First-principles data

ClCs$_{2}$I$_{5}$Ta (I4mm) by r²SCAN+rVV10 -> average tantalum spin moment with its induced spin polarisation included 1 μB
Cs$_{8}$Fe$_{2}$O$_{7}$ (P2$_{1}$/c) by DFT (r2SCAN) -> average iron spin moment with its induced spin polarisation included 4.88 μB
triphylite (lithium iron(II) phosphate) by r²SCAN+U -> average iron spin moment with its induced spin polarisation included 4 μB
Hf$_{2}$InMn$_{2}$ (Cmmm) by DFT (r2SCAN) -> average manganese spin moment with its induced spin polarisation included 3.18 μB